Computed values

Q: What does DFT (PBEsol) give for ordered Mg₀.₅Cd₀.₅Te₀.₅S₀.₅ in No. 8?
A: The formation energy is -0.81 eV/atom.

Q: What does DFT (r2SCAN) give for AlGa₄N₃O₃ in No. 25?
A: The max. Γ phonon freq. (computed cell) is 863.3 cm-1 and the Al₅N₃O₃–Ga₅N₃O₃ mixing energy (Pmm2 endmembers as reference) is 39.97 meV/atom.

Q: What does r2SCAN+D4 give for Sr2BiSbO6 in R-3?
A: The formation energy is -2.27 eV/atom.

Task: estimate the DFT (r2SCAN) result for AuBaIn₃ in No. 107 (biaxially strained by +1% in the (110) plane).
Answer: ε⊥ (normal to the (110) plane) -0.921 %

Q: What does SevenNet-l3i5 (machine-learned potential) give for Pt2Mo-type MoNi₂ in No. 71?
A: The volume per atom is 12.4 Å³/atom.

Q: What does hybrid DFT (HSE06) give for ordered Ti₀.₂₅Hf₀.₇₅B in No. 25?
A: The formation energy is -0.79 eV/atom.

Q: What does hybrid DFT (HSE06) give for BaMnP₂Rh in No. 119?
A: The elastic modulus C33 is 111.7 GPa, the elastic modulus C44 is 41.94 GPa, the Voigt-Reuss-Hill Poisson ratio ν_VRH is 0.242, the polycrystalline longitudinal sound velocity is 5.152 km s⁻¹, the polycrystalline shear wave velocity is 3.005 km s⁻¹ and the Debye temperature derived from elastic moduli is 372.8 K.

Q: What does DFT (r2SCAN) give for ordered In₀.₄Ga₀.₄Al₀.₂N in No. 119?
A: The ρ_calc is 6.086 g/cm³, the average nearest-neighbor distance is 1.985 Å, the unit-cell parameter a is 3.288 Å, the c-axis length is 23.53 Å and the ⟨d⟩ from the N site to its 4 NNs is 2.026 Å.

Q: What does PET-OMAD-S (machine-learned potential) give for CdZn5Se2Te4 in P3m1?
A: The lowest optical-branch frequency at the BZ center (negative for an imaginary mode) is 23.93 cm-1, the Tr(κL)/3 at 300 K is 6.221 W/m-K, the in-plane (⊥ c) lattice thermal conductivity at 300 K is 6.604 W/m-K, the c-axis phonon thermal conductivity κph at T = 300 K is 5.454 W/m-K and the average lattice thermal conductivity of the isotopically pure crystal at 300 K is 6.402 W/m-K.

Q: What does DFT (PBEsol) give for ordered GeS₀.₂₅Se₀.₅Te₀.₂₅ in No. 123?
A: The volume per atom is 22.1 Å³/atom.

Task: estimate the optPBE-vdW result for Sc2RhZn in Fm-3m.
Answer: formation energy -0.69 eV/atom

Q: What does OFR2 give for Cu₃GaHf₂ in No. 166?
A: The total magnetic moment per atom is 0.31 μ_B/atom.

Task: estimate the GAM result for As₃Ga₆PSb₂ in No. 156.
Answer: formation energy -0.20 eV/atom

Q: What does PET-OMAD-S (machine-learned potential) give for CaGe₂PdPt in No. 119 (remark: without LO-TO splitting)?
A: The ω_max(Γ) is 246 cm-1.

Task: estimate the OFR2 result for MnB2 in P63/mmc.
Answer: electronic density of states near the Fermi level (within about 0.4 eV) 0.492 states/eV per atom, spin polarization near the Fermi level 37.38 % and maximum spin magnetic moment on a single atom 0.901 μ_B
Measurements on MnB2 (P6/mmm) find an ordered moment of 2.6 μB (for Mn, 77 K).

Task: estimate the DFT (r2SCAN) result for Lu₂MgO₄ in No. 74.
Answer: ρ_calc 7.861 g/cm³, average nearest-neighbor distance 2.121 Å, unit-cell parameter a 6.377 Å, b lattice parameter 6.494 Å, c-axis length 8.941 Å and mean distance between the Lu site and its first-shell neighbors 2.164 Å